{"compound": "MgPt₂In", "system": "(100)-oriented slab, about 8 Å thick ({110} on the underlying tetragonal axes), with Cd for the outermost In", "method": "DFT-PBEsol", "work function [eV]": 4.3}
{"compound": "La3RhSe2", "system": "(001) film, about 9 Å thick (on the ordered crystal's own axes), with Te for the outermost Se", "method": "DFT-HSE06", "work function [eV]": 3.5}
{"compound": "MoRu₆Al₅(001) surface", "space_group": "No. 71", "system": "19.0 Å film", "method": "vdW-DF3-opt2", "work function [eV]": 4.9}
{"compound": "Mo₂RuNi", "system": "(100)-oriented slab, about 8 Å thick ({110} on the underlying tetragonal axes), with Pt for the outermost Ni", "method": "DFT-r2SCAN", "work function [eV]": 4.7}
{"compound": "Mo₂Zn(101̄0) surface", "space_group": "No. 164", "system": "19.1 Å film", "method": "DFT-PBEsol", "work function [eV]": 4.0}
{"compound": "Pd₅Ag₂(110) surface", "space_group": "No. 15", "system": "9.0 Å film", "method": "DFT-HSE06", "work function [eV]": 4.7}
{"compound": "Nb₂Co", "system": "(101)-oriented slab, about 10 Å thick, with Mn for the outermost Co", "method": "DFT-r2SCAN", "work function [eV]": 4.2}
{"compound": "Pt₂CuAl(100) surface", "space_group": "No. 139", "system": "9.9 Å film", "method": "DFT (LDA)", "work function [eV]": 5.2}
{"compound": "Ti₅In", "system": "(010)-oriented slab, about 12 Å thick", "method": "DFT-r2SCAN", "work function [eV]": 4.0}
{"compound": "Ta4AuSiC2", "space_group": "P-6m2", "system": "(11-20) surface, 4.8 Å film", "method": "DFT-r2SCAN", "work function [eV]": 4.1}
{"compound": "ZrNiCuAl", "space_group": "F-43m", "system": "(110) surface, 6.5 Å film", "method": "r2SCAN+rVV10", "work function [eV]": 4.2}
{"compound": "ZrVGe(001) surface", "space_group": "No. 139", "system": "14.4 Å film", "method": "mBEEF", "work function [eV]": 3.0}
{"compound": "NbMn₂S₆", "space_group": "No. 12", "system": "free-standing 2D crystal, 1 layer", "method": "HSE06+D3(BJ)", "work function [eV]": 5.4}
{"compound": "SrMgLaIn", "system": "(110)-oriented slab, about 14 Å thick, with Hg for the outermost In", "method": "DFT-r2SCAN", "work function [eV]": 3.0}
{"compound": "Hf₂CrB₆(101̄0) surface", "space_group": "No. 191", "system": "9.2 Å film", "method": "DFT-PBEsol", "work function [eV]": 4.5}
{"compound": "Fe₃Co₄", "system": "(001)-oriented slab, about 10 Å thick ({100} on the underlying cubic axes)", "method": "WC", "work function [eV]": 3.8}
{"compound": "Pd₈CuIn₂", "system": "(100)-oriented slab, about 13 Å thick (on the ordered crystal's own axes)", "method": "DFT-r2SCAN", "work function [eV]": 4.4}
{"compound": "Ti₂TaW₂Mo₄(100) surface", "space_group": "No. 12", "system": "6.4 Å film", "method": "DFT (LDA)", "work function [eV]": 4.1}
{"compound": "Ir₄Rh(110) surface", "space_group": "No. 87", "system": "4.3 Å film", "method": "DFT-PBEsol", "work function [eV]": 5.2}
{"compound": "Y₂Sb(100) surface", "space_group": "No. 139", "system": "4.4 Å film", "method": "r2SCAN+D3(BJ)-ATM+SOC", "work function [eV]": 3.3}
{"compound": "BaPt₄Al₄", "system": "(101)-oriented slab, about 8 Å thick (on the ordered crystal's own axes)", "method": "DFT-HSE06", "work function [eV]": 4.2}
{"compound": "PdIn₂(010) surface", "space_group": "No. 70", "system": "12.3 Å film", "method": "DFT-HSE06", "work function [eV]": 4.0}
{"compound": "ScPd₂Ga(101̄0) surface", "space_group": "No. 194", "system": "3.7 Å film", "method": "DFT-HSE06", "work function [eV]": 3.9}
{"compound": "TaB2", "space_group": "I41/amd", "system": "(100) surface, 6.4 Å film", "method": "HISS", "work function [eV]": 5.4, "experiment": "TaB2 (P6/mmm): work function 4.09 eV (298 K)"}